DFT results

[HSE06 + SOC] monoclinic Cs2 F7 Pa1 [C2/c], electron transport (remark: The electrons are so heavy that they may hop rather than move in bands, which the calculation assumes): Seebeck coefficient at 900 K (doping 1e+18 per cm³) = -903 μV/K, Seebeck coefficient at 900 K (doping 1e+19 per cm³) = -704 μV/K, Seebeck coefficient at 900 K (doping 1e+20 per cm³) = -506 μV/K, Seebeck coefficient at 900 K (doping 1e+21 per cm³) = -306 μV/K